Simulation summary

- tetragonal Hf2Ni2GaBi intermetallic [I-42d, no. 122]: r2SCAN-L (remark: doubtful: it includes the strain energy of another functional's geometry) formation energy from the elements -0.49 eV per atom